DFT results

Q: What does r²SCAN give for an In atom (bonded to 6 O; 2.94 Å from the defect) at an O vacancy with one H 2.7 Å away (charge -1; as H on metal; the missing O was bonded to 2 In and 1 Ga; the metals nearest to the vacant site are In at 1.5 Å, Ga at 1.7 Å, In at 2.9 Å, Zn at 3.2 Å and In at 3.3 Å) in amorphous multicomponent oxide with In, Ga and Zn cations in a mole ratio of 3:1:1 (remark: not checked against measurements; a learned potential made the glass; metals trap two of the electrons, and in HSE06 such forms are almost never as stable as charge +1; includes a lasting rearrangement of the glass; without the cell's charged background, about 0.2 eV higher per unit of positive charge; with the core hole its sign may differ)?
A: The initial-state In 1s binding energy relative to the average for indium in the defect-free film is 0.69 eV and the initial-state ΔBE(In 1s) vs. the same atom without the defect is 0.38 eV.

Task: estimate the r2SCAN on PBEsol geometries result for randomly placed Ag atoms on Rh sites in Rh (space group Fm-3m) (5.8 per 100 lattice sites).
Answer: approximate relative contribution of rhodium to the PDOS at EF 98 % and approximate relative contribution of silver to the PDOS at EF 2 %

Task: estimate the ωB97M-V/SMD//B3LYP-D4 result for the solution-phase reaction Si(OH)₂(CH₃)₂ + HF → CH₄ + SiF(OH)₂(CH₃) (solvent: water) (undissociated solutes at 1 mol L⁻¹ in pure water, no explicit solvent molecules) (remark: checked against only a few measurements; the continuum hydrates HF too weakly).
Answer: ΔG_rxn at 25 °C -144.6 kJ mol⁻¹ and electronic reaction energy -142.4 kJ mol⁻¹

Q: What does transition-state theory on HSE06-D3(BJ)//r2SCAN+rVV10 with a ωB97M-V cluster correction give for the reaction O-H* + Ti(OtBu)4 → O-Ti(OtBu)3* + tBuOH (first ligand exchange) on α-cristobalite SiO2(101) with 4.9 single silanols per nm² (1.63 nm² cell) (remark: r2SCAN+rVV10 missed its lab check on barriers)?
A: The log10(kf/s⁻¹) at 100 °C starting from the adsorbed pre-reaction complex is 6.4, the log10(kf/s⁻¹) at 200 °C starting from the adsorbed pre-reaction complex is 7.7, the log10(kf/s⁻¹) at 300 °C starting from the adsorbed pre-reaction complex is 8.6 and the log10(kf/s⁻¹) at 400 °C starting from the adsorbed pre-reaction complex is 9.2.

Q: What does rev-vdW-DF2 give for CH₃CHCHC(CH₃)O on Al-terminated NiAl(100)?
A: The adsorption-induced change in zero-point energy is 0.02 eV, the net Bader charge of the adsorbate is -1.62 e, the ΔΦ upon adsorption (1 adsorbate per 1.0 nm²) is -0.44 eV and the ω_max of the adsorbate (harmonic) is 3026 1/cm.

Task: estimate the LAK with a full core hole on r2SCAN geometries result for an O atom (neighbours In at 2.06 Å (which has 6 O), In at 2.06 Å (5 O), In at 2.17 Å (6 O)) in amorphous In-Ga mixed oxide with a molar In-to-Ga ratio of 3:1 (quenched, defect-free, sample ID 8, 1 eV broadening applied, energy calibrant: measured ZnO peak) (remark: such values missed their lab check; a learned potential made the glass).
Answer: onset energy of the oxygen K-edge NEXAFS spectrum at the 0.25 Mb level 531.29 eV, absorption-weighted mean photon energy ⟨E⟩ at the O K edge from 528 to 548 eV 538.47 eV, O K-edge XANES peak energy (peak 1 of 3) 533.4 eV, position of the 2nd of 3 oxygen K-edge absorption peaks 539.2 eV and position of the 3rd of 3 oxygen K-edge X-ray absorption peaks 542.0 eV

Q: What does GGA-PBEsol give for Cu substituting for Sc at the coincidence interface of Al3Sc(111) with N-terminated wurtzite AlN(000-1) (one solute atom per 1.16 nm², matched at 4:13 surface cells, rotated by 13.9°, AlN strained by 3.2% and 3.2%) (remark: the same calculation in r2SCAN missed its lab check; an idealized interface, with no sites tried inside the AlN; the conductor would break within itself first; the fracture surfaces are metastable; includes a transfer of charge that parted faces wouldn't have)?
A: The ΔW_sep per solute atom (Rice-Wang), solute on the AlN fracture surface, negative for embrittlement is 0.09 eV.

Q: What does LAK on r2SCAN geometries give for an In atom (bonded to 4 O; to 5 O without the defect; 2.75 Å from the defect) at an O vacancy holding two H (charge 0; as two H on metals; the missing O was bonded to 2 In and 2 Zn; nearest metals Zn at 1.9 Å, In at 2.4 Å, Zn at 2.6 Å, In at 2.8 Å and Zn at 3.0 Å) in amorphous In-Zn mixed oxide with a molar In-to-Zn ratio of 1:2 (remark: such values missed their lab check, which had only other elements; a learned potential made the glass)?
A: The C_Q (e²qQ/h) of ¹¹⁵In is -109 MHz.

Task: estimate the r²SCAN result for the Li_Zn–Liᵢ pair in wurtzite zinc monoxide (space group P6₃mc, no. 186) (net charge 0 e) (remark: such values missed their lab check, which had only other elements).
Answer: mean initial-state Zn 2p binding energy shift of 4 atoms at 3.1 Å from the defect centre, relative to the pristine crystal 0.19 eV, ΔEB(Zn 2p) relative to the perfect crystal (initial state, mean of 2 atoms 3.4 Å from the defect centre, 3rd highest value among 3 kinds of site there) -0.19 eV, initial-state Zn 2p BE shift vs. pristine bulk (2-atom average, 3.4 Å from defect center, 2nd highest value of 3 site types there) -0.03 eV and initial-state Zn 2p BE shift vs. pristine bulk (one atom at 3.4 Å from the defect center, highest-valued of 3 distinct environments there) 0.09 eV

Q: What does r2SCAN molecular dynamics give for the recoil ejection of N from the surface of initially clean Cu(111) surface with N at a coverage of 18.2 × 10¹⁴ cm⁻² (single recoil event of 6.513 eV, outermost N knocked outward at 0° to the surface normal, 4 N-Cu bonds to the substrate, 0.66 nm² supercell at 0 K)?
A: The backward pull on the N atom 5.82 fs into the trajectory is 3.16 eV/Å, the backward pull on the N atom 12.54 fs into the trajectory is 3.78 eV/Å, the backward pull on the N atom 19.73 fs into the trajectory is 3.11 eV/Å, the backward pull on the N atom 31.34 fs into the trajectory is 0.83 eV/Å, the backward pull on the N atom 45.14 fs into the trajectory is 0.39 eV/Å and the backward pull on the N atom 60.3 fs into the trajectory is 0.12 eV/Å.

Q: What does rev-vdW-DF2 give for the band of the bend of OH bonded to two Al (the 3rd highest in wavenumber of 3 such; one mode per cell) at the reacting site before the step O-H* + SiPh(OMe)3 → O-SiPh(OMe)2* + MeOH on OH-terminated α-Al₂O₃(0001) with 15.3 bridging OH nm⁻² (computational cell 1.4 nm² in area) (remark: not checked against measurements; less sure, as it couples to atoms that were held)?
A: The infrared band strength per cell for out-of-plane polarisation is 5.9 km/mol.

Task: estimate the LAK on r2SCAN geometries result for a Zn atom (neighbours O at 1.93 and 1.93 Å; H at 1.66 Å; nearest metal Zn at 2.58 Å; 1.64 Å from the defect) at an O vacancy holding one H (charge 0; as H on metal; the missing O was bonded to 1 In and 3 Zn; nearest metals Zn at 1.6 Å, In at 2.1 Å, Zn at 2.1 Å, Zn at 2.1 Å and Zn at 3.1 Å) in amorphous In-Zn oxide (In:Zn = 1:3) (remark: not checked against measurements; a learned potential made the glass; it may ionize in a larger cell; the isotropic part lacks core polarization; this form is never the stable one in HSE06).
Answer: isotropic part of the ⁶⁷Zn hyperfine interaction 110 MHz, principal value of A(⁶⁷Zn) with the smallest magnitude 99.0 MHz, ⁶⁷Zn hyperfine coupling Ayy (intermediate-magnitude principal value) 102 MHz and ⁶⁷Zn hyperfine principal value (largest in magnitude) 128 MHz

Task: estimate the r²SCAN result for SiC (space group P63mc) (6H polytype, in tension along [10-10], other stresses relaxed) (remark: on a k-mesh that may miss the band edges).
Answer: theoretical Eg at 0% strain in tension 2.40 eV, theoretical Eg at 1% strain in tension 2.33 eV, theoretical Eg at 2.5% strain in tension 2.22 eV, theoretical Eg at 5% strain in tension 2.02 eV, theoretical Eg at 7.5% strain in tension 1.79 eV and theoretical Eg at 10% strain in tension 1.55 eV

Task: estimate the rev-vdW-DF2 result for HCl* dissociation to Cl* and H* on the Al-terminated Ni₂Al₃(101̄1) surface.
Answer: length of the breaking Cl-H bond in the transition state 1.39 Å, rigid-slab imaginary frequency at the first-order saddle point, given as a positive number 90 1/cm, net atomic Bader charges summed over the adsorbate in the transition state -0.25 e and ZPE correction to the forward barrier -0.04 eV

Q: What does RPBE at r2SCAN's lattice give for Al on Zr's site next to Si on Zr's site in monoclinic ZrO2 (space group P21/c) (charge -1, C1 symmetry, local vibrational mode: the highest of 3) (remark: its lab check passed, but had no case like this)?
A: The harmonic mode frequency ω (72-site supercell, Brillouin zone sampled at one point) is 867 1/cm.

Q: What does PBEsol on rescaled r2SCAN geometries give for a freestanding NW (wire axis ∥ [110], D = 1.18 nm) of OsSi (osmium monosilicide) (space group Pm3̄m, no. 221) (modeled as a periodic Os₁₈Si₁₈ cell of 36 atoms) (remark: this method missed its lab check on elements' work functions)?
A: The Φ is 4.89 eV.